Calculated properties

PBE0-D3(BJ)/SMD//B3LYP-D4 gives the aqueous cleavage of the Si-O bond of Si(OSiH3)2F-OSiH3 (a cluster model of SiO2) by acid hydrolysis with H3O⁺ (3 further explicit waters, etchant at 1 mol/L, associative path) (remark: this method missed its lab check; probably too high, as the hydronium must stay beside the bond) a ΔG‡ at 25 °C (maximum rise in G from the reactants or any prior minimum) of 105.6 kJ mol⁻¹ and a base-10 logarithm of the per-bond Eyring rate in s⁻¹ at 25 °C and an etchant concentration of 1 mol L⁻¹ of -5.7. ωB97M-V/C-PCM//B3LYP-D4 predicts that the aqueous-phase hydrolysis of the Ge-O linkage by H3O⁺ in the GeCl(OH)2-OGeH3 cluster representing GeO2 (1 M etchant, 3 more waters treated explicitly, associative channel) (remark: this method missed its lab check) has a ΔG‡ at 25 °C (maximum rise in G from the reactants or any prior minimum) of 59.8 kJ mol⁻¹ and a base-10 logarithm of the per-bond Eyring rate in s⁻¹ at 25 °C and an etchant concentration of 1 mol L⁻¹ of 2.3. PBE0-D3(BJ)/SMD//B3LYP-D4 predicts that aqueous-phase H3PO4-mediated hydrolysis of the Si–N linkage in hydrogen-rich nitride or polysilazane modeled as the SiH3-NHSiH3 cluster (1 M etchant, 3 more waters treated explicitly, associative channel) (remark: this method missed its lab check; ωB97M-V's Si-N barriers are far below those from measured etch rates) has a ΔG‡ at 25 °C (maximum rise in G from the reactants or any prior minimum) of 51.7 kJ mol⁻¹ and a base-10 logarithm of the per-bond Eyring rate in s⁻¹ at 25 °C and an etchant concentration of 1 mol L⁻¹ of 3.7. PBE0-D3(BJ)/SMD//B3LYP-D4 gives the cleavage of the Si–Cl bond in SiCl(OH)2-Cl by aqueous HF (1 M etchant, 3 more waters treated explicitly, associative channel) (remark: this method missed its lab check) a ΔG‡ at 25 °C (maximum rise in G from the reactants or any prior minimum) of 47.0 kJ mol⁻¹ and a base-10 logarithm of the per-bond Eyring rate in s⁻¹ at 25 °C and an etchant concentration of 1 mol L⁻¹ of 4.6. LC-ωPBE-D3(BJ)/SMD//B3LYP-D4 gives the attack of HF(aq) that breaks the Si–N bond of Si(OH)F2-NHSiH3 (a cluster representing silicon nitride) (1 M etchant, 3 more waters treated explicitly, associative channel) (remark: this method missed its lab check; ωB97M-V's Si-N barriers are far below those from measured etch rates) a ΔG‡ at 25 °C (maximum rise in G from the reactants or any prior minimum) of 36.7 kJ mol⁻¹ and a base-10 logarithm of the per-bond Eyring rate in s⁻¹ at 25 °C and an etchant concentration of 1 mol L⁻¹ of 6.4. PBE0-D3(BJ)/SMD//B3LYP-D4 gives the H3O⁺-assisted aqueous reaction of HF with the low-k SiOCH model cluster Si(CH3)(OH)2-OSi(OH)3 that breaks the Si–O bond (associative mechanism, 3 additional explicit waters, preformed etchant complex at 1 mol/L) (remark: this method missed its lab check) a ΔG‡ at 25 °C (maximum rise in G from the reactants or any prior minimum) of 57.3 kJ mol⁻¹ and a common logarithm of the transition-state theory (TST) rate per bond per second with 1 molar pre-associated etchant at 25 °C of 2.8. PBE0-D3(BJ)/SMD//B3LYP-D4 gives the aqueous cleavage of the Ge-H bond of GeH(GeH3)2-H (a cluster model of germanium) by water (6 further explicit waters, in pure water, direct path with no adduct) (remark: this method missed its lab check; ωB97M-V's barriers for Ge and SiGe are far above those from measured etch rates) a ΔG‡ at 25 °C (maximum rise in G from the reactants or any prior minimum) of 185.4 kJ mol⁻¹ and a log10(k_Eyring/s⁻¹) per bond at 25 °C in pure water of -19.7. PBE0-D3(BJ)/SMD//B3LYP-D4 predicts that Si–C bond cleavage in the SiC or SiCO cluster model Si(CH2SiH3)2(OH)-CH2SiH3 by HF2⁻ in aqueous solution (1 M etchant, 3 more waters treated explicitly, associative channel) (remark: this method missed its lab check) has a ΔG‡ at 25 °C (maximum rise in G from the reactants or any prior minimum) of 156.8 kJ mol⁻¹ and a base-10 logarithm of the per-bond Eyring rate in s⁻¹ at 25 °C and an etchant concentration of 1 mol L⁻¹ of -14.7. LC-ωPBE-D3(BJ)/SMD//B3LYP-D4 predicts that the aqueous oxidation of the Ge-Ge bond of Ge(SiH3)2(OH)-GeH3 (a cluster model of SiGe) by peracetic acid (etchant conc. 1 M, single-step oxidation, 3 added explicit H₂O) (remark: this method missed its lab check; B3LYP-D4 and ωB97M-V disagree, so the saddle may be misplaced; ωB97M-V's barriers for Ge and SiGe are far above those from measured etch rates) has a ΔG‡ at 25 °C (maximum rise in G from the reactants or any prior minimum) of 158.4 kJ mol⁻¹ and a base-10 logarithm of the per-bond Eyring rate in s⁻¹ at 25 °C and an etchant concentration of 1 mol L⁻¹ of -14.9. ωB97M-V/C-PCM//B3LYP-D4 gives the aqueous cleavage of the Si-N bond of SiH2(NH2)-NHSiH3 (a cluster model of hydrogen-rich nitride or polysilazane) by HF (3 further explicit waters, etchant at 1 mol/L, a second alternative to the lowest path found, associative path) (remark: this method missed its lab check; ωB97M-V's Si-N barriers are far below those from measured etch rates) a ΔG‡ at 25 °C (maximum rise in G from the reactants or any prior minimum) of 80.5 kJ mol⁻¹. r²SCAN-D4/SMD//B3LYP-D4 gives the aqueous cleavage of the Al-N bond of [Al(OH)3-NH2]⁻ (a cluster model of AlN in an alkali) by water (3 further explicit waters, in pure water, hydrolysis) (remark: this method missed its lab check; the metal has fewer neighbors than in many solids, so may react far more easily than its film; the metal may hold too few waters; ωB97M-V's barriers on metals are below measured ones) a ΔG‡ at 25 °C (maximum rise in G from the reactants or any prior minimum) of 9.4 kJ mol⁻¹ and a log10(k_Eyring/s⁻¹) per bond at 25 °C in pure water of 11.2. ωB97M-V/C-PCM//B3LYP-D4 gives the aqueous cleavage of the Si-O bond of Si(OH)-O at a corner of the cube Si8O12, whose other corners bear H (a cluster model of SiO2) by HF with H3O⁺ (associative mechanism, 3 additional explicit waters, preformed etchant complex at 1 mol/L) (remark: this method missed its lab check) a ΔG‡ at 25 °C (maximum rise in G from the reactants or any prior minimum) of 95.1 kJ mol⁻¹ and a common logarithm of the transition-state theory (TST) rate per bond per second with 1 molar pre-associated etchant at 25 °C of -3.9. DLPNO-CCSD(T)/CBS//B3LYP-D4 plus ωB97M-V/SMD solvation predicts that the aqueous cleavage of the Si-O bond of Si(NH2)(OH)2-OSiH3 (a cluster model of silicon oxynitride) by HF2⁻ (3 further explicit waters, etchant at 1 mol/L, associative path) (remark: this method missed its lab check; probably overstates the barrier, as another protonated group would leave first) has a ΔG‡ at 25 °C (maximum rise in G from the reactants or any prior minimum) of 62.4 kJ mol⁻¹ and a base-10 logarithm of the per-bond Eyring rate in s⁻¹ at 25 °C and an etchant concentration of 1 mol L⁻¹ of 1.9. r²SCAN-D4/SMD//B3LYP-D4 gives the HF-assisted hydrolysis of the Si–Si bond in the silicon cluster model Si(SiH3)(OH)2-SiH3 in aqueous solution (1 M etchant, +3 explicit H2O, direct reaction, no adduct formed) (remark: this method missed its lab check) a ΔG‡ at 25 °C (maximum rise in G from the reactants or any prior minimum) of 90.5 kJ mol⁻¹ and a base-10 logarithm of the per-bond Eyring rate in s⁻¹ at 25 °C and an etchant concentration of 1 mol L⁻¹ of -3.1. ωB97M-V/SMD//B3LYP-D4 gives HF-mediated Ga–N bond scission in the GaN model cluster GaCl2(H2O)-NH2 in water (3 added explicit waters, c(etchant) = 1 mol/L, via initial addition of the new group to the metal) (remark: this method missed its lab check; the metal has fewer neighbors than in many solids, so may react far more easily than its film; the metal may hold too few waters; ωB97M-V's barriers on metals are below measured ones) a ΔG‡ at 25 °C (maximum rise in G from the reactants or any prior minimum) of 48.0 kJ mol⁻¹ and a base-10 logarithm of the per-bond Eyring rate in s⁻¹ at 25 °C and an etchant concentration of 1 mol L⁻¹ of 4.4. ωB97M-V/SMD//B3LYP-D4 gives the scission of the Si-N bond of Si(NH2)3-NHSiF3 (a Si3N4 model cluster) by OH⁻ in aqueous solution (1 M etchant, 3 more waters treated explicitly, associative channel) (remark: this method missed its lab check; ωB97M-V's Si-N barriers are far below those from measured etch rates) a ΔG‡ at 25 °C (maximum rise in G from the reactants or any prior minimum) of 68.2 kJ mol⁻¹, a base-10 logarithm of the per-bond Eyring rate in s⁻¹ at 25 °C and an etchant concentration of 1 mol L⁻¹ of 0.8 and a log k2 (Eyring, per bond, k2 in M⁻¹ s⁻¹, 25 °C, infinite dilution) of 0.8. r²SCAN-D4/SMD//B3LYP-D4 gives the aqueous cleavage of the Si-N bond of Si(NH2)3-NHSiH3 (a cluster model of silicon nitride) by F⁻ (3 further explicit waters, etchant at 1 mol/L, associative path) (remark: this method missed its lab check; ωB97M-V's Si-N barriers are far below those from measured etch rates) a ΔG‡ at 25 °C (maximum rise in G from the reactants or any prior minimum) of 77.5 kJ mol⁻¹ and a base-10 logarithm of the per-bond Eyring rate in s⁻¹ at 25 °C and an etchant concentration of 1 mol L⁻¹ of -0.8. ωB97M-V/SMD//B3LYP-D4 predicts that the HF-assisted hydrolysis of the Si–Si bond in the silicon cluster model Si(OH)3-SiH3 in aqueous solution (associative alternative to the lowest reaction path identified, at 1 M etchant with 3 more explicit waters) (remark: this method missed its lab check; a structure keeps a stray imaginary mode) has a ΔG‡ at 25 °C (maximum rise in G from the reactants or any prior minimum) of 111.2 kJ mol⁻¹. r²SCAN-D4/SMD//B3LYP-D4 predicts that the Si–H bond-breaking reaction of silicon with HF in aqueous media (cluster model: SiH(SiH3)2–H) (1 M etchant, 3 more waters treated explicitly, associative channel) (remark: this method missed its lab check) has a ΔG‡ at 25 °C (maximum rise in G from the reactants or any prior minimum) of 81.2 kJ mol⁻¹ and a base-10 logarithm of the per-bond Eyring rate in s⁻¹ at 25 °C and an etchant concentration of 1 mol L⁻¹ of -1.4. ωB97M-V/C-PCM//B3LYP-D4 gives the aqueous cleavage of the Ga-As bond of Ga(OH)2(H2O)-AsH2 (a cluster model of GaAs) by HCl (3 further explicit waters, etchant at 1 mol/L, its parts already together, direct path with no adduct) (remark: this method missed its lab check; a lower path may exist; the metal has fewer neighbors than in many solids, so may react far more easily than its film; the metal may hold too few waters; ωB97M-V's barriers on metals are below measured ones) a free energy of activation ΔG_act (25 °C, max. rise from reactants or any prior minimum, even off-path) of 103.7 kJ mol⁻¹ and a common logarithm of the transition-state theory (TST) rate per bond per second with 1 molar pre-associated etchant at 25 °C of -5.4. PBE0-D3(BJ)/SMD//B3LYP-D4 gives the aqueous cleavage of the Sn-O bond of Sn(OH)3-OIn(OH)2(H2O) (a cluster model of an oxide of In, Ga, Zn or Sn, such as IGZO or ITO) by HF with H3O⁺ (3 more waters included explicitly, 1 mol dm⁻³ etchant with its components already associated, metal first takes up the new ligand) (remark: this method missed its lab check; the metal has fewer neighbors than in many solids, so may react far more easily than its film; the metal may hold too few waters; ωB97M-V's barriers on metals are below measured ones; forms with a further bridge, which can be much lower, were left out) a ΔG‡ at 25 °C (maximum rise in G from the reactants or any prior minimum) of 51.0 kJ mol⁻¹ and a common logarithm of the transition-state theory (TST) rate per bond per second with 1 molar pre-associated etchant at 25 °C of 3.9. PBE0-D3(BJ)/SMD//B3LYP-D4 predicts that the aqueous cleavage of the Si-Si bond of SiH2(SiH3)-SiH3 (a cluster model of silicon) by two HF (3 further explicit waters, etchant at 1 mol/L, its parts already together, direct path with no adduct) (remark: this method missed its lab check) has a ΔG‡ at 25 °C (maximum rise in G from the reactants or any prior minimum) of 126.0 kJ mol⁻¹ and a common logarithm of the transition-state theory (TST) rate per bond per second with 1 molar pre-associated etchant at 25 °C of -9.3. r²SCAN-D4/SMD//B3LYP-D4 predicts that the oxidation of the Si-Si linkage in Si(OH)3-SiH3 (a molecular model of silicon) in aqueous media with Cl2 as the oxidant (etchant conc. 1 M, single-step oxidation, 3 added explicit H₂O) (remark: this method missed its lab check) has a ΔG‡ at 25 °C (maximum rise in G from the reactants or any prior minimum) of 44.2 kJ mol⁻¹ and a base-10 logarithm of the per-bond Eyring rate in s⁻¹ at 25 °C and an etchant concentration of 1 mol L⁻¹ of 5.0. LC-ωPBE-D3(BJ)/SMD//B3LYP-D4 predicts that the aqueous cleavage of the Si-O bond of Si(OSiH3)(OH)2-OSiH3 (a cluster model of SiO2) by water (helped by ethylenediamine) (3 further explicit waters, etchant at 1 mol/L, associative path) (remark: this method missed its lab check) has a ΔG‡ at 25 °C (maximum rise in G from the reactants or any prior minimum) of 58.2 kJ mol⁻¹ and a base-10 logarithm of the per-bond Eyring rate in s⁻¹ at 25 °C and an etchant concentration of 1 mol L⁻¹ of 2.6.